{"compound": "an O vacancy near the interface of SiO2 on Si0.75Ge0.25(001) strained to Si", "system": "0.2 Å into the Si0.75Ge0.25 from interface 2, at a site bonded to 2 Si", "method": "HSE06 hybrid DFT", "remark": "one site in one model; a charge may be bound only by the small cell; this method missed its lab check", "effective correlation energy U (charge +1) [eV]": 0.03}
{"compound": "K + Hg system (two neutral atoms in free space)", "system": "lowest electronic state found, classical scattering by the repulsive part of the potential, K striking Hg at rest, by laboratory energy", "method": "scalar-relativistic r2SCAN", "remark": "not checked against measurements", "nuclear stopping cross section (at 119 eV) [eV Å²]": 152, "nuclear stopping cross section (at 358 eV) [eV Å²]": 278, "nuclear stopping cross section (at 1195 eV) [eV Å²]": 505, "nuclear stopping cross section (at 3585 eV) [eV Å²]": 787}
{"compound": "clean Mo(110) surface", "system": "C atom (in C4H10Ga; bonded to 3 H and C; C-C 1.52 Å) of reacted GaEt3 (split into C4H10Ga (on Mo) and C2H5 (on Mo)), coverage 0.89 per nm²", "method": "PBEsol ΔSCF on r2SCAN+rVV10 geometries", "remark": "its lab check passed, but had no case like this; other products may be lower", "core-level C 1s binding energy (from the Fermi level, calibrated to one measured line) [eV]": 284.62}
{"compound": "amorphous In-Ga-Zn oxide (In:Ga:Zn = 10:1:1)", "system": "O atom (neighbours In at 2.16 Å (which has 5 O), In at 2.18 Å (5 O), In at 2.29 Å (6 O), In at 2.32 Å (7 O)), defect-free, quenched sample 2", "method": "HSE06 ΔSCF on r2SCAN geometries", "remark": "not checked against measurements; a learned potential made the glass", "core-level O 1s binding-energy shift (relative to its element's mean in the defect-free film) [eV]": 0.39}
{"compound": "(2×2) phase of fcc-site O on Ir(111) at 1/4 ML coverage", "system": "surface O atom (bonded to Ir, and to C of the adsorbate; 0.8 Å above the adsorbate-free surface's top heavy atom) beside reacted dicobalt hexacarbonyl tert-butylacetylene (split into C10H10Co2O4 (on Ir), CO (on Ir and O) and CO2 (with O from the slab, with no bond to the surface)), coverage 0.98 per nm²", "method": "RPBE ΔSCF on r2SCAN+rVV10 geometries", "remark": "its lab check passed, but had no case like this; other products may be lower", "core-level O 1s binding energy (from the Fermi level, calibrated to one measured line) [eV]": 530.31}
{"compound": "single-layer CuInP2S6 with the CuInP2S6 structure", "system": "uniform polarization reversal at fixed lattice", "method": "HSE06 on r2SCAN+rVV10 geometries", "remark": "not checked against measurements; not at this method's own saddle", "switching barrier [meV per 10-atom cell]": 243.30}
{"compound": "amorphous SiO2 surface at a coverage of 4.1 OH per nm²", "system": "C atom (in C2H5; bonded to 3 H and C) of reacted AlEt3 (split into C4H10Al (on O) and C2H5 (on Si)), coverage 0.69 per nm²", "method": "PBEsol ΔSCF on r2SCAN+rVV10 geometries", "remark": "not checked against measurements; one small patch, and a learned potential made the glass; the surface is metastable, as it has a lower form; other products may be lower", "core-level C 1s binding-energy shift (relative to C bonded to 3 H and C in gaseous AlEt3) [eV]": -0.65}
{"compound": "Si adatom on the Si/Ta-terminated (110) surface of CuAl2-type Ta2Si", "system": "ideal cut, lowest-energy termination", "method": "PBEsol + transition-state theory with r2SCAN vibrations", "remark": "the same calculation in r2SCAN missed its lab check on pure metals' adatoms; this ideal face wouldn't be stable in equilibrium", "log10 of the defect's own diffusion coefficient in cm²/s at 300 °C (along [001])": -12.2}
{"compound": "intermediate in the gas-phase formation of TaClF4 and AlCl2F from TaF5 and AlCl3 via ligand exchange", "system": "singlet, with both the old and the new bonds", "method": "r2SCAN-D4//ωB97X-D3(BJ)", "remark": "not checked against measurements", "enthalpy at 298 K relative to the separated reactants [kJ/mol]": -126.3}
{"compound": "4H-carborundum", "system": "Zn_C defect, 4H polytype, hexagonal (h) C site, charge -1, 1 unpaired electron, no free-carrier scattering, 1e20 defects/cm³", "method": "PBEsol (partly with r2SCAN force constants) + T-matrix and Boltzmann transport", "remark": "the same calculation in r2SCAN missed its lab check on dopants that give free carriers; leaves out scattering by the defect's spin or reorientation; rough, as its electronic state depends on the k-points; sensitive to a small gap between the defect's levels", "mean phonon-defect scattering rate from the mass change alone (2 THz) [ns⁻¹]": 0.34, "mean phonon-defect scattering rate from the mass change alone (3 THz) [ns⁻¹]": 2.1, "mean phonon-defect scattering rate from the mass change alone (4 THz) [ns⁻¹]": 9.7, "mean phonon-defect scattering rate from the mass change alone (6 THz) [ns⁻¹]": 150, "mean phonon-defect scattering rate from the mass change alone (8 THz) [ns⁻¹]": 92, "mean phonon-defect scattering rate from the mass change alone (12 THz) [ns⁻¹]": 59}
{"compound": "free-standing HfO2 slab (parent phase: monoclinic P21/c, orientation: (100), cation layers: 6)", "system": "with 2 × (O replaced by 2 F) on each face per 27 Å² cell", "method": "r2SCAN+rVV10", "remark": "not checked against measurements", "surface stress along the cell's 5.18 Å edge (positive if tensile) [N/m]": 5.60, "surface stress perpendicular to the cell's 5.18 Å edge (positive if tensile) [N/m]": 2.30, "magnitude of the shear surface stress along the cell's 5.18 Å edge [N/m]": 0.01}
{"compound": "gas-phase dissociation Mo(dmae)2 → Mo(dmae) + dmae", "system": "dmae: 2-dimethylaminoethoxo", "method": "r2SCAN-D4//ωB97X-D3(BJ)", "remark": "not checked against measurements; a ground state's spin is unsure", "bond dissociation energy at 0 K [eV]": 4.63}
{"compound": "PRuTa", "space_group": "Pnma", "system": "r2SCAN structure, axes b < a < c", "method": "LAK", "ballistic conductance per area (across the (111) plane) [×10¹⁵ S/m²]": 0.196}
{"compound": "amorphous InGaZnO4 quenched at 270 K/ps", "system": "Ga atom (bonded to 4 O; 3.78 Å from the defect) at an O vacancy holding one H (charge +1; as H on metal; the missing O was bonded to 2 In, 1 Ga and 1 Zn; nearest metals Ga at 1.8 Å, In at 2.2 Å, In at 2.3 Å, Zn at 2.4 Å and In at 3.6 Å)", "method": "r2SCAN meta-GGA", "remark": "not checked against measurements; a learned potential made the glass; without the cell's charged background, about 0.2 eV higher per unit of positive charge; with the core hole its sign may differ", "initial-state Ga 1s binding-energy shift (relative to its element's mean in the defect-free film) [eV]": 0.00, "initial-state Ga 1s binding-energy shift (relative to the same atom without the defect) [eV]": 0.08}
{"compound": "gaseous BMe(NMe2)", "system": "name: (dimethylamido)(methyl)boron", "method": "ωB97M-V//ωB97X-D3(BJ)", "remark": "not checked against measurements", "vertical ionization energy [eV]": 6.84, "adiabatic ionization energy [eV]": 5.53}
{"compound": "Br-adsorbed Ru(0001) (θ = 15.9 Br/nm², initially adsorbate-free surface)", "system": "0.76 nm² cell", "method": "r2SCAN+rVV10", "remark": "a rebuilt layer, which a real surface needn't reach", "mean Bader charge before the modification (lifted surface Ru bonded to 6 Br of the added atoms) [e]": -0.06, "mean Bader charge after the modification (lifted surface Ru bonded to 6 Br of the added atoms) [e]": 0.90}
{"compound": "the gas-phase reaction SeCl(NCO) → SeCl + NCO", "method": "a collision-limit estimate on CCSD(T)//PBE0-D3(BJ)", "remark": "not checked against measurements", "log10 of an upper bound on the high-pressure rate constant in s⁻¹ (200 °C)": -9.5, "log10 of an upper bound on the high-pressure rate constant in s⁻¹ (300 °C)": -4.9, "log10 of an upper bound on the high-pressure rate constant in s⁻¹ (400 °C)": -1.6}
{"compound": "O-vacancy defect near the interface of an amorphous HfO2 film on amorphous InGaZn4O7", "system": "6.7 Å into the amorphous InGaZn4O7 from interface 1, at a site bonded to 2 Ga + 1 Zn", "method": "HSE06 hybrid DFT", "remark": "one site in one model; not converged with the cell's size; a lower structure may be missing; this method missed its lab check", "effective correlation energy U (charge +1) [eV]": -2.36}
{"compound": "first transition state in the aqueous cleavage of the Si-O bond of Si(NHSiH3)2(OH)-OSiH3 (a cluster model of silicon oxynitride) by water (helped by H3PO4)", "system": "3 further explicit waters, etchant at 1 mol/L, associative path; at this point: Si-O forms", "method": "ωB97M-V/SMD//B3LYP-D4", "Si-O Wiberg bond order (bond to the leaving group)": 0.76, "intrinsic atomic orbital charge on the central Si [e]": 1.84, "intrinsic atomic orbital charge on the leaving O [e]": -1.00, "Si-O Wiberg bond order (forming bond)": 0.09}
{"compound": "gas-phase reaction AlCp3 + H2O → AlCp2(OH) + CpH", "method": "transition-state theory on PBE0-D3(BJ)", "remark": "not checked against measurements; the reactants first form a complex; the barrier from the reactants' complex may be much higher", "log10 of the rate per molecule in s⁻¹ under 100 Pa of the co-reactant (200 °C)": 4.8, "log10 of the rate per molecule in s⁻¹ under 100 Pa of the co-reactant (300 °C)": 4.2, "log10 of the rate per molecule in s⁻¹ under 100 Pa of the co-reactant (400 °C)": 3.8}
{"compound": "bond scission in CNH* yielding CN* + H* on hexagonal MoSi2(10-11) terminated by Si atoms", "method": "harmonic transition-state theory on optB88-vdW//rev-vdW-DF2", "remark": "the same calculation in rev-vdW-DF2 missed its lab check on barriers; the surface itself rearranges", "log10 of the backward rate constant in s⁻¹ (300 °C, per site at unit coverages)": 1.3}
{"compound": "perovskite-type SrHfO3 with 1 Hf atom and 2 O atoms removed from a cell of 8 formula units", "system": "lowest arrangement found, stress-free, space group P1", "method": "r2SCAN+rVV10", "remark": "not checked against measurements", "share of O in the valence band edge": 0.93, "share of Hf in the valence band edge": 0.05, "share of Hf in the conduction band edge": 0.41, "share of Sr in the conduction band edge": 0.33, "share of O in the conduction band edge": 0.26}
{"compound": "SeI + I⁺ dissociation channel of isolated SeI2⁺", "method": "ωB97M-V//ωB97X-D3(BJ)", "remark": "not checked against measurements", "dissociation energy at 0 K [eV]": 3.16}
{"compound": "gaseous Fe(dmbd)⁻", "system": "sextet, anion of: (2,3-dimethylbutadiene)iron", "method": "ωB97X-D3(BJ)", "remark": "a ground state's spin is unsure; the ion may have a lower form", "shortest Fe-C distance (center to ligand) [Å]": 2.167, "longest Fe-C distance (center to ligand) [Å]": 2.187}